DFT-r2SCAN predicts that Ca8Ga2Si [C2/m] has an elastic constant (C11) of 45.2 GPa, an elastic constant (C12) of 17.9 GPa, an elastic constant (C13) of 14.1 GPa, an elastic constant (C22) of 63.1 GPa, an elastic constant (C23) of 20.0 GPa and an elastic constant (C33) of 52.6 GPa.

DFT-r2SCAN gives CuKNaO7P2 [P21/c] an elastic constant (C44) of 16.9 GPa, an elastic constant (C55) of 20.7 GPa, an elastic constant (C66) of 26.4 GPa, an elastic constant (C15) of 5.2 GPa, an elastic constant (C25) of -0.9 GPa and an elastic constant (C35) of -7.1 GPa.

r2SCAN+U predicts that BaSm2NiO5 [Immm] has an elastic constant (C44) of 53.3 GPa, an elastic constant (C55) of 90.3 GPa and an elastic constant (C66) of 41.3 GPa.

DFT-r2SCAN gives Mo4O15Pr2 [P-1] an elastic constant (C11) of 89.6 GPa, an elastic constant (C12) of 31.2 GPa, an elastic constant (C13) of 36.7 GPa, an elastic constant (C22) of 102 GPa, an elastic constant (C23) of 40.8 GPa and an elastic constant (C33) of 108 GPa.